{"formula": "beta-Ga₂O₃", "sg": "C2/m", "case": "defect pair of O-site F and O-site N, charge +1, spin 1/2, on the O site with 3 Ga at a mean 1.91 Å and the O site with 3 Ga at a mean 1.87 Å, about C1 symmetry, nucleus: Ga with 4 O at 1.83 to 1.89 Å, 3.41 Å from the atom with the most spin", "xc": "DD-PBE0 on HSE06 geometries", "⁶⁹Ga quadrupolar coupling constant CQ [MHz]": 19.8, "integrated spin magnetization in the atom's Voronoi volume [electrons]": -0.001}
{"formula": "wurtzite GaN", "case": "defect pair of N-site As and a Ga monovacancy, charge -2, spin 1/2, about Cs symmetry, nucleus: Ga with 3 N at 1.94 to 1.97 Å and 1 As at 2.37 Å, 2.37 Å from the atom with the most spin", "xc": "DD-PBE0 on HSE06 geometries", "⁶⁹Ga quadrupolar coupling constant CQ [MHz]": -8.91, "integrated spin magnetization in the atom's Voronoi volume [electrons]": 0.045}